Computed values

an optimally tuned hybrid with spin-orbit coupling run on 10H-ZnS finished: computed band gap = 4.1 eV [lab value: ZnS (zinc blende, F-43m): band gap 3.7 eV]
DFT (r2SCAN) run on tetragonal scandium titanium nitride (ScTi4N5) [I4/mmm] finished: electrical resistivity at 300 K = 24 micro-ohm cm
DFT (r2SCAN) run on trigonal sodium cobalt platinum telluride (Na2Co2PtTe6) [P-31m] finished: magnetic moment = 0.0 μ_B/atom
Boltzmann equation in r2SCAN+rVV10 run on orthorhombic Mn5HgTl2Rb2Te8 [P21212], temperature: 300 finished: mean fractional phonon linewidth at T = 300 K from r²SCAN Boltzmann transport calculations = 7.47 %, relative coherence contribution to the lattice thermal conductivity at 300 K (BTE, r2SCAN) = 52.98 %
DFT (r2SCAN) run on wurtzite CdS, temperature: 300 finished: c-axis κ_lat at 300 K from first-principles Boltzmann transport (r²SCAN) = 14.25 W m-1 K-1 [lab value: thermal conductivity 20 W/(m K) (along c, 300 K)]
r2SCAN+rVV10 run on Sr6Ca2YO9 [P-3m1], (01-16) surface finished: E_surf = 0.7 J/m²
DFT (r2SCAN) run on monoclinic W2AlLiSi3N8 [Cm] finished: elastic shear modulus = 91 GPa, elastic modulus = 228 GPa
DFT (r2SCAN) run on orthorhombic praseodymium titanium nitride (PrTiN2) [Pmmn] finished: elastic shear modulus = 97 GPa, elastic modulus = 245 GPa
DFT (r2SCAN) run on monoclinic Ta2BiLaCa4O12 [P21] finished: κL along a at 300 K (BTE, r2SCAN) = 2.12 W m-1 K-1, b-axis lattice thermal conductivity at 300 K from the Boltzmann transport equation with r2SCAN = 2.12 W m-1 K-1, c-axis κ_lat at 300 K from first-principles Boltzmann transport (r²SCAN) = 2.14 W m-1 K-1, r2SCAN BTE mean free path Λ50 at 50% thermal conductivity accumulation at 300 K = 37.1 nm, isotropic average of the lattice thermal conductivity tensor at 300 K without isotopic disorder (phonon Boltzmann equation, r2SCAN meta-GGA) = 2.13 W m-1 K-1, proportion of heat-carrying phonon scattering due to four-phonon interactions in an r2SCAN BTE calculation at 300 K = 8.3 %
DFT (r2SCAN) run on hexagonal intermetallic YRh4Cd [P63mc] finished: enthalpy of formation = -0.5 eV atom⁻¹
r2SCAN0 run on orthorhombic Cs2Hf3O8 [Immm] finished: magnetic moment = 0.0 μ_B/atom
rev-vdW-DF2 run on rhombohedral Pd3Sb2Te2 [R-3m] finished: ρ = 8.28 g/cm³, energy above the convex hull of competing phases = 29 meV/atom, electronic DOS g(EF) = 0.53 per eV per atom
DFT (r2SCAN) run on orthorhombic gadolinium lutetium oxide (GdLu3O6) [Ibca] finished: enthalpy of formation = -3.8 eV atom⁻¹
DFT (PBEsol) run on trigonal indium oxide (In3O2) [P-3m1] finished: volume per atom = 18 Å^3/atom
rev-vdW-DF2 run on hexagonal tungsten molybdenum selenide (WMoSe4) [P-6m2] finished: ρ = 7.90 g/cm³, energy above the convex hull of competing phases = 9 meV/atom
r2SCAN+rVV10 run on trigonal cadmium iodide (CdI) [P-3m1] finished: computed band gap = 2.2 eV